Computed values

SevenNet-0 (machine-learned potential) run on RbMgN3O6 (space group No. 146) finished: elastic stiffness c44 = 13.64 GPa, Poisson's ratio (Hill) = 0.294, polycrystalline longitudinal elastic wave velocity v_l = 3.836 km/s, S-wave velocity of the polycrystalline material = 2.072 km/s, Debye temperature from elastic wave velocities = 286.4 K
PET-MAD-S 1.6 (machine-learned potential) run on CaAl3Au4 (space group No. 123) finished: elastic stiffness c44 = 14.55 GPa, Poisson's ratio (Hill) = 0.402, polycrystalline longitudinal elastic wave velocity v_l = 3.419 km/s, S-wave velocity of the polycrystalline material = 1.386 km/s, Debye temperature from elastic wave velocities = 178.8 K
HSE06 run on RhPtGe (space group No. 216) finished: elastic stiffness c44 = 53.43 GPa, Poisson's ratio (Hill) = 0.348, polycrystalline longitudinal elastic wave velocity v_l = 4.840 km/s, S-wave velocity of the polycrystalline material = 2.338 km/s, Debye temperature from elastic wave velocities = 312.5 K
r2SCAN run on chalcopyrite CuBS2 finished: elastic stiffness c44 = 87.50 GPa, Poisson's ratio (Hill) = 0.262, polycrystalline longitudinal elastic wave velocity v_l = 7.245 km/s, S-wave velocity of the polycrystalline material = 4.112 km/s, Debye temperature from elastic wave velocities = 564.1 K
PBEsol run on MgYScAl (space group No. 216) finished: elastic stiffness c44 = 67.94 GPa, directionally averaged bare plasma frequency = 2.948 eV, ⟨ρλ⟩ (orientational average) = 19.98 10⁻¹⁶ Ω m², Poisson's ratio (Hill) = 0.236, polycrystalline longitudinal elastic wave velocity v_l = 5.773 km/s, S-wave velocity of the polycrystalline material = 3.394 km/s
PET-OMat-S (machine-learned potential) run on Ba2NiZnAs2 (space group No. 187) finished: elastic stiffness c44 = 25.35 GPa, Poisson's ratio (Hill) = 0.239, polycrystalline longitudinal elastic wave velocity v_l = 3.701 km/s, S-wave velocity of the polycrystalline material = 2.168 km/s, Debye temperature from elastic wave velocities = 240.9 K
PBEsol run on chalcopyrite magnesium germanium diarsenide finished: elastic stiffness c44 = 36.26 GPa, Poisson's ratio (Hill) = 0.310, polycrystalline longitudinal elastic wave velocity v_l = 4.661 km/s, S-wave velocity of the polycrystalline material = 2.445 km/s, Debye temperature from elastic wave velocities = 279.7 K
SevenNet-l3i5 (machine-learned potential) run on ScZr2Al (space group P4/mmm) finished: elastic stiffness c44 = 32.27 GPa, Poisson's ratio (Hill) = 0.352, polycrystalline longitudinal elastic wave velocity v_l = 4.979 km/s, S-wave velocity of the polycrystalline material = 2.377 km/s, Debye temperature from elastic wave velocities = 287.5 K
PET-OMAD-S (machine-learned potential) run on Pt2CdCu (space group No. 99) finished: elastic stiffness c44 = 72.43 GPa, Poisson's ratio (Hill) = 0.352, polycrystalline longitudinal elastic wave velocity v_l = 3.929 km/s, S-wave velocity of the polycrystalline material = 1.880 km/s, Debye temperature from elastic wave velocities = 255.4 K
PET-OMAD-S (machine-learned potential) run on CdHgSeTe (space group No. 160) finished: elastic stiffness c44 = 9.54 GPa, Poisson's ratio (Hill) = 0.377, polycrystalline longitudinal elastic wave velocity v_l = 2.980 km/s, S-wave velocity of the polycrystalline material = 1.323 km/s, Debye temperature from elastic wave velocities = 140.9 K
PBEsol run on HfNi2P2 (space group P-3m1) finished: elastic stiffness c44 = 73.77 GPa, directionally averaged bare plasma frequency = 5.347 eV, bare in-plane plasma frequency ω_p,ab = 5.192 eV, Drude ħω_p (c-axis component) = 5.644 eV, ⟨ρλ⟩ (orientational average) = 8.131 10⁻¹⁶ Ω m², in-plane ρλ product = 8.559 10⁻¹⁶ Ω m²
PET-MAD-S 1.6 (machine-learned potential) run on BaGaAlSe4 (space group No. 125) finished: elastic stiffness c44 = 17.06 GPa, largest normal-mode wavenumber at the simulation cell's Brillouin-zone center = 403.0 cm-1, Poisson's ratio (Hill) = 0.254, polycrystalline longitudinal elastic wave velocity v_l = 3.435 km/s, S-wave velocity of the polycrystalline material = 1.972 km/s, Debye temperature from elastic wave velocities = 211.6 K
PET-OMat-S (machine-learned potential) run on RuAl7 (space group No. 123) finished: elastic stiffness c44 = 17.47 GPa, Poisson's ratio (Hill) = 0.370, polycrystalline longitudinal elastic wave velocity v_l = 6.015 km/s, S-wave velocity of the polycrystalline material = 2.735 km/s, Debye temperature from elastic wave velocities = 368.7 K
MACE-MPA-0 (machine-learned potential) run on CaScSe2 (space group No. 123) finished: elastic stiffness c44 = 28.81 GPa, Poisson's ratio (Hill) = 0.235, polycrystalline longitudinal elastic wave velocity v_l = 5.031 km/s, S-wave velocity of the polycrystalline material = 2.961 km/s, Debye temperature from elastic wave velocities = 342.4 K
MACE-MPA-0 (machine-learned potential) run on Ga3Al2P4N (space group No. 160) finished: elastic stiffness c44 = 37.11 GPa, Poisson's ratio (Hill) = 0.307, theoretical Vickers hardness (H_v, empirical model) = 5.900 GPa, polycrystalline longitudinal elastic wave velocity v_l = 6.330 km/s, S-wave velocity of the polycrystalline material = 3.340 km/s, Debye temperature from elastic wave velocities = 416.5 K
LDA run on Ag2Sb (space group No. 225) finished: elastic stiffness c44 = 7.16 GPa, Poisson's ratio (Hill) = 0.470, polycrystalline longitudinal elastic wave velocity v_l = 3.336 km/s, S-wave velocity of the polycrystalline material = 0.788 km/s, Debye temperature from elastic wave velocities = 95.65 K
PET-OMAD-S (machine-learned potential) run on CuAuCdSnTe4 (space group No. 82) finished: elastic stiffness c44 = 19.93 GPa, Poisson's ratio (Hill) = 0.364, polycrystalline longitudinal elastic wave velocity v_l = 3.169 km/s, S-wave velocity of the polycrystalline material = 1.465 km/s, Debye temperature from elastic wave velocities = 156.4 K
PET-OMat-S (machine-learned potential) run on LaCoAl5 (space group No. 123) finished: elastic stiffness c44 = 57.75 GPa, Poisson's ratio (Hill) = 0.196, polycrystalline longitudinal elastic wave velocity v_l = 6.240 km/s, S-wave velocity of the polycrystalline material = 3.837 km/s, Debye temperature from elastic wave velocities = 475.3 K
PBEsol run on Na6O2S (space group No. 162) finished: elastic stiffness c44 = 18.93 GPa, largest normal-mode wavenumber at the simulation cell's Brillouin-zone center = 384.1 cm-1, Poisson's ratio (Hill) = 0.278, polycrystalline longitudinal elastic wave velocity v_l = 5.108 km/s, S-wave velocity of the polycrystalline material = 2.833 km/s, Debye temperature from elastic wave velocities = 345.0 K
PET-OMat-S (machine-learned potential) run on KNaLiAs (space group No. 160) finished: elastic stiffness c44 = 5.71 GPa, Poisson's ratio (Hill) = 0.207, polycrystalline longitudinal elastic wave velocity v_l = 3.822 km/s, S-wave velocity of the polycrystalline material = 2.322 km/s, Debye temperature from elastic wave velocities = 249.3 K
SevenNet-0 (machine-learned potential) run on TiMoIr3Co3 (space group No. 115) finished: elastic stiffness c44 = 85.97 GPa, Poisson's ratio (Hill) = 0.394, polycrystalline longitudinal elastic wave velocity v_l = 4.626 km/s, S-wave velocity of the polycrystalline material = 1.937 km/s, Debye temperature from elastic wave velocities = 275.1 K
PBEsol run on Ru6ZnGaSn4 (space group No. 191) finished: elastic stiffness c44 = 63.65 GPa, largest on-site spin moment = 0.475 μB
MACE-MPA-0 (machine-learned potential) run on CaScNi2Ga2 (space group No. 164) finished: elastic stiffness c44 = 28.51 GPa, Poisson's ratio (Hill) = 0.272, polycrystalline longitudinal elastic wave velocity v_l = 4.662 km/s, S-wave velocity of the polycrystalline material = 2.609 km/s, Debye temperature from elastic wave velocities = 327.9 K
MACE-MPA-0 (machine-learned potential) run on Mg4IrCuIn2 (space group P-6m2) finished: elastic stiffness c44 = 28.01 GPa, Poisson's ratio (Hill) = 0.321, polycrystalline longitudinal elastic wave velocity v_l = 4.098 km/s, S-wave velocity of the polycrystalline material = 2.107 km/s, Debye temperature from elastic wave velocities = 259.4 K
PET-OMAD-S (machine-learned potential) run on K2Na2SeTe (space group No. 99) finished: elastic stiffness c44 = 10.61 GPa, Poisson's ratio (Hill) = 0.259, polycrystalline longitudinal elastic wave velocity v_l = 3.336 km/s, S-wave velocity of the polycrystalline material = 1.903 km/s, Debye temperature from elastic wave velocities = 199.9 K
PBEsol run on AuCdAs (space group P3m1) finished: elastic stiffness c44 = 12.55 GPa
LDA run on Hg3Zn2Te5 (space group No. 119) finished: elastic stiffness c44 = 25.16 GPa, Poisson's ratio (Hill) = 0.337, polycrystalline longitudinal elastic wave velocity v_l = 3.170 km/s, S-wave velocity of the polycrystalline material = 1.571 km/s, Debye temperature from elastic wave velocities = 166.8 K
PET-OMAD-S (machine-learned potential) run on Zr3CN2 (space group No. 189) finished: elastic stiffness c44 = 37.07 GPa, Poisson's ratio (Hill) = 0.325
SevenNet-0 (machine-learned potential) run on HfTiTaPd (space group P4mm) (remark: doubtful: it relaxed to a cell whose proportions differ from the given one's by over 8%) finished: elastic stiffness c44 = 19.41 GPa, Poisson's ratio (Hill) = 0.446
PET-OMAD-S (machine-learned potential) run on MoIrZn (space group P4mm) finished: elastic stiffness c44 = 127.3 GPa, Poisson's ratio (Hill) = 0.284, polycrystalline longitudinal elastic wave velocity v_l = 4.946 km/s, S-wave velocity of the polycrystalline material = 2.717 km/s, Debye temperature from elastic wave velocities = 372.3 K
PET-OMat-S (machine-learned potential) run on InGa3Al2P6 (space group P3m1) finished: elastic stiffness c44 = 36.75 GPa, Poisson's ratio (Hill) = 0.254, theoretical Vickers hardness (H_v, empirical model) = 6.567 GPa, polycrystalline longitudinal elastic wave velocity v_l = 6.062 km/s, S-wave velocity of the polycrystalline material = 3.483 km/s, Debye temperature from elastic wave velocities = 412.5 K
PET-OMat-S (machine-learned potential) run on BiSeO (space group I4/mmm) finished: elastic stiffness c44 = 3.61 GPa, Poisson's ratio (Hill) = 0.392